Calculated properties

Compound	Space group	Method	Computed Eg^dir (G0W0+SOC) [eV]	Lowest direct bandgap relative to the fundamental bandgap (one-shot GW with spin-orbit interaction) [eV]
SiSeS	P2_1/c	G₀W₀@r²SCAN (with r²SCAN's spin-orbit coupling added)	4.28	0.09
P2Br4 (diphosphorus tetrabromide)	P-1	G₀W₀@r²SCAN (with r²SCAN's spin-orbit coupling added)	4.17	0.07